- gaseous SnF4(CO), name: carbonyltetrafluorotin: G0W0@ωB97X-D3(BJ)//ωB97X-D3(BJ) (remark: not checked against measurements) E$_B$ of occupied level 8 (numbered from the HOMO, degenerate levels grouped) 19.5 eV, E$_B$ of occupied level 9 (numbered from the HOMO, degenerate levels grouped) 21.1 eV, E$_B$ of occupied level 10 (numbered from the HOMO, degenerate levels grouped) 36.3 eV, E$_B$ of occupied level 11 (numbered from the HOMO, degenerate levels grouped) 37.2 eV, E$_B$ of occupied level 12 (numbered from the HOMO, degenerate levels grouped) 37.2 eV
- gaseous InCl2(NEtMe), name: dichloro(ethylmethylamido)indium: G0W0@ωB97X-D3(BJ)//ωB97X-D3(BJ) (remark: not checked against measurements) E$_B$ of occupied level 8 (numbered from the HOMO, degenerate levels grouped) 13.0 eV, E$_B$ of occupied level 9 (numbered from the HOMO, degenerate levels grouped) 13.1 eV, E$_B$ of occupied level 10 (numbered from the HOMO, degenerate levels grouped) 13.9 eV, E$_B$ of occupied level 11 (numbered from the HOMO, degenerate levels grouped) 14.3 eV, E$_B$ of occupied level 12 (numbered from the HOMO, degenerate levels grouped) 14.9 eV, E$_B$ of occupied level 13 (numbered from the HOMO, degenerate levels grouped) 15.9 eV
- gaseous SiMeBr3, name: tribromo(methyl)silane: G0W0@ωB97X-D3(BJ)//ωB97X-D3(BJ) (remark: not checked against measurements) E$_B$ of occupied level 8 (numbered from the HOMO, degenerate levels grouped) 23.3 eV, E$_B$ of occupied level 9 (numbered from the HOMO, degenerate levels grouped) 24.2 eV, E$_B$ of occupied level 10 (numbered from the HOMO, degenerate levels grouped) 25.3 eV
- gaseous GaH(OMe)2, name: hydridodimethoxogallium: G0W0@ωB97X-D3(BJ)//ωB97X-D3(BJ) (remark: not checked against measurements) E$_B$ of occupied level 8 (numbered from the HOMO, degenerate levels grouped) 15.4 eV, E$_B$ of occupied level 9 (numbered from the HOMO, degenerate levels grouped) 15.7 eV, E$_B$ of occupied level 10 (numbered from the HOMO, degenerate levels grouped) 16.8 eV, E$_B$ of occupied level 11 (numbered from the HOMO, degenerate levels grouped) 22.0 eV, E$_B$ of occupied level 12 (numbered from the HOMO, degenerate levels grouped) 26.6 eV, E$_B$ of occupied level 13 (numbered from the HOMO, degenerate levels grouped) 30.5 eV
- gaseous SnMe3(CF3), name: trimethyl(trifluoromethyl)tin: G0W0@ωB97X-D3(BJ)//ωB97X-D3(BJ) (remark: not checked against measurements) E$_B$ of occupied level 8 (numbered from the HOMO, degenerate levels grouped) 15.1 eV, E$_B$ of occupied level 9 (numbered from the HOMO, degenerate levels grouped) 15.3 eV, E$_B$ of occupied level 10 (numbered from the HOMO, degenerate levels grouped) 16.2 eV, E$_B$ of occupied level 11 (numbered from the HOMO, degenerate levels grouped) 18.8 eV, E$_B$ of occupied level 12 (numbered from the HOMO, degenerate levels grouped) 19.3 eV, E$_B$ of occupied level 13 (numbered from the HOMO, degenerate levels grouped) 22.3 eV
- gaseous Mg(OiPr)2, name: diisopropoxomagnesium: G0W0@ωB97X-D3(BJ)//ωB97X-D3(BJ) (remark: not checked against measurements) E$_B$ of occupied level 8 (numbered from the HOMO, degenerate levels grouped) 18.9 eV, E$_B$ of occupied level 9 (numbered from the HOMO, degenerate levels grouped) 22.2 eV, E$_B$ of occupied level 10 (numbered from the HOMO, degenerate levels grouped) 24.0 eV, E$_B$ of occupied level 11 (numbered from the HOMO, degenerate levels grouped) 29.4 eV